Calculated properties

Formula & Symmetry & System & Method & Remark & Result \\
\hline
Mn2Ga2Ge(10-10) surface & P-3m1 & 3.5 Å film & HSE06 & - & work function φ 4.25 eV \\
Sr2ZnNAs & P21/m & - & r²SCAN & - & electron band mass 0.69 m₀ \\
BaCaAu2 & P4/mmm & - & OFR2 & - & D(E) averaged from about 0.2 eV below to about 0.2 eV above EF 0.693 states/eV per atom; Fermi velocity averaged over the Fermi surface 5.067 10⁵ m/s \\
Zr4PtGa & P4/mcc & - & r²SCAN & - & atomic volume 20.4 A^3/atom \\
Cu2ZnSnSe4 & I-42m & P substituting for Sn, 1 in 4 & HSE06 & doubtful: it includes the strain energy of another functional's geometry & substitutional energy 2.23 eV \\
A15 Nb3Ir & - & - & LDA (VWN) & - & D(E) averaged from about 0.4 eV below to about 0.4 eV above EF 0.792 states/eV per atom \\
Sc2Pt3CuSi4 & P-4m2 & neutral Si interstitial, 40-atom cell, from the pure elements & r²SCAN+SOC & - & E_form 2.48 eV \\
BaPdNiO4 & Imma & - & PBEsol+SOC & - & maximum spin magnetic moment on a single atom 1.442 μ_B; maximum absolute site-resolved orbital moment m_orb 0.118 μ_B \\